First-principles data

[EAM (force field)] Ag3Cu3Pt [Cmcm]: transverse speed of sound in a polycrystal = 1.731 km/s, elastic Debye temperature = 238.5 K
[mBEEF] CuTaNbSb₃ [I2₁2₁2₁]: volume = 19.1 Å³/atom
[r2SCAN meta-GGA] Ge₅Si [P2₁], P_Si center, 1 in 4: lattice constant a = 5.923 Å, lattice constant b = 6.949 Å, lattice constant c = 5.954 Å, mean distance from the doped site to its 4 nearest neighbours = 2.464 Å, change in volume per atom = 0.280 %
[r2SCAN+D3(BJ)-ATM] In₃GaSb₄ [I4̄2m], neutral V_Ga center, 40-atom cell, from the pure elements (remark: doubtful): formation energy = 2.37 eV
[r2SCAN+rVV10] L12 NbRu₃ [Pm3̄m], Mn_Nb center, 1 in 8 (remark: doubtful): net spin moment of the cell = 1.692 μB
[DFT-LDA] AlSb, Na_Al center, 1 in 16: substitution energy = 1.70 eV
[r2SCAN meta-GGA] Rb₂MgZn₂Se₄ [C2/m], (010) facet, 4.0 Å film: ionization potential = 4.96 eV
[BEEF-vdW] Ba₂Mg₃Pt₂ [C2/m], (110) facet, 8.0 Å film (remark: doubtful: it includes the strain energy of another functional's geometry): surface energy = 0.74 J/m2
[PET-MAD-S 1.6+D3(BJ) (machine-learned potential)] Zr₂SSe₃ [Pmn2₁]: lowest optical phonon at the zone centre (negative if imaginary) = 18.63 cm⁻¹
[r2SCAN meta-GGA] ZnO [F4̄3m], Na_Zn center, 1 in 16: lattice constant a = 4.569 Å, mean distance from the doped site to its 4 nearest neighbours = 2.186 Å, change in volume per atom = 1.065 %
[HSE06+D3(BJ)] WSeTe [C2/m], two-dimensional structure, 2 layers: density of states within about 0.2 eV of the Fermi level = 0.181 states/eV per atom
[PBE0] NaAg₂PS₄ [I4̄2m], As_P center, 1 in 4: calculated widest gap near the Fermi level = 3.126 eV, calculated gap between filled and empty levels = 3.126 eV
[HSE06 hybrid DFT] LiMgWPd₉ [I4/mmm]: formation energy = -0.36 eV/atom
[r2SCAN+rVV10] Ta₂TiPt₂Se₁₀ [P1], neutral Seᵢ center, 30-atom cell: density of states within about 0.4 eV of the Fermi level = 0.304 states/eV per atom
[HSE06 hybrid DFT] Y8C3NSe4 [R-3m], P substituting for Se (site 1 of 2), 1 in 8: density of states within about 0.4 eV of the Fermi level = 0.093 states/eV per atom
[DFT (PBEsol)] Pt₂AgZn₂, slab model of the (100) surface, about 7 Å thick (on the ordered crystal's own axes), with Ni for the outermost Pt: work function = 4.34 eV
[DFT-LDA] Sc2ZrN3, (001) film, about 10 Å thick ({110} on the underlying cubic axes): work function = 2.74 eV
[DFT-LDA] Fe₃Pt₂Pd, slab model of the (101) surface, about 10 Å thick ({301} on the underlying tetragonal axes): density of states within about 0.2 eV of the Fermi level = 0.932 states/eV per atom, spin polarisation near the Fermi level = -58.88 %, largest spin moment on one atom = 2.929 μB
[TASK] USb₂O₆ [C2/m], two-dimensional structure, 1 layer: ionization potential = 6.59 eV
[r2SCAN meta-GGA] TaNb₅In₂ [I4/mmm]: bulk modulus = 153 GPa
[DFT (PBEsol)] C14 TaCo₂, Hf_Co center (site 1 of 2), 1 in 24: substitution energy = 0.74 eV
[DFT (PBEsol)] Mg₃Pt₇ [C2/m]: bulk modulus = 193 GPa
[DFT (PBEsol)] ZnAs₂ [P4₃2₁2], In_Zn center, 1 in 16: substitution energy = 0.69 eV
[r2SCAN meta-GGA] Cs₂NbClI₅ [I4mm]: formation energy = -1.40 eV/atom
[r2SCAN+SOC] LaRhGa [P6₃/mmc], (112̄0) facet, 8.7 Å film (remark: doubtful: the cells may differ in a second way, such as a distortion that only some of them made, so their differences needn't come from the stated change): work function = 3.69 eV
[DFT (PBEsol)] Fe₅Co₃Pd₂ [P4/mmm], (110) facet, 7.7 Å film: work function = 4.85 eV
[HISS] Ga₃SeS₂ [Cm], two-dimensional structure, 1 layer: calculated smallest direct gap = 3.692 eV
[r2SCAN+rVV10] Zr₅Sb₃S [P3̄1m], neutral V_Zr center (17-fold site), 54-atom cell, from the pure elements: formation energy = 1.52 eV
[r2SCAN+rVV10] Ni₃Cu₄ [I4/mmm], neutral V_Ni center (next to 4 Cu and 8 Ni), 35-atom cell: density of states within about 0.4 eV of the Fermi level = 0.786 states/eV per atom, largest spin moment on one atom = 0.669 μB
[PET-MAD-S 1.6 (machine-learned potential)] YPt₂Ge₂ [Cmme], As_Ge center (4-fold site), 1 in 12: substitution energy = 0.20 eV
[r2SCAN meta-GGA] In8Te3Se3S2, sheet: mean distance to the nearest neighbour = 2.647 Å, height between the outermost atoms = 5.798 Å, lattice constant a = 8.224 Å, lattice constant b = 14.18 Å, mean distance from Se to its 3 nearest neighbours = 2.659 Å, mean distance from Te to its 3 nearest neighbours = 2.829 Å
[DFT (PBEsol)] LaBi₂Sb₂ [Cmcm]: density of states within about 0.2 eV of the Fermi level = 0.505 states/eV per atom